Simulation summary

| Compound | Symmetry | Case | Functional | Lowest optical phonon at the zone centre (negative if imaginary) [cm⁻¹] |
|---|---|---|---|---|
| Cu2InGaO4 | #164 | ε_biax = +2.4% in the (0001) plane, all other strains zero | MACE-MPA-0+D3(BJ) (machine-learned potential) | 42.34 |
| MgAu3 | P63/mmc | - | PET-OMat-S (machine-learned potential) | 47.10 |
| hcp magnesium | - | -1.5% equibiaxial strain in (10-10) | PBE+D3(BJ) | 140.3 |
| ZrSnS4 | #164 | - | PBE+D3(BJ) | 30.24 |
| 2H-tungsten diselenide | - | +1.2% equibiaxial strain in (0001) | PET-OMat-S+D3(BJ) (machine-learned potential) | 21.93 |
| 2H-copper aluminum oxide | #194 | -4.5% uniaxial deformation along [0001] | PBEsol | 37.93 |
| CdCl2-type nickel chloride | - | +2% equibiaxial strain in (0001) | rev-vdW-DF2 | 164.8 |
| MgZnSe2 | P3m1 | +1% uniaxial strain along [1-100], other dimensions held | MACE-MPA-0 (machine-learned potential) | 52.58 |